Crystal; Symmetry; Method; Calculated band gap [eV]
AgZnSO₄F; C2/c; GW (G0W0 from r²SCAN); 5.4